DFT results

According to PET-OMat-S (machine-learned potential), monoclinic PtNi<sub>3</sub>Ge<sub>4</sub> (space group Pm) (+0.5% biaxial strain in the (100) plane) has an atomic volume of 14.6 A^3/atom.
According to AM05, tetragonal TiMoRu<sub>2</sub> (space group P4/mmm) (+3% uniaxial strain along [001], other dimensions held) has a near-Fermi-level density of states (DOS, window half-width ≈ 0.2 eV) of 0.792 states/eV per atom and an average v<sub>F</sub> of 4.313 10⁵ m/s.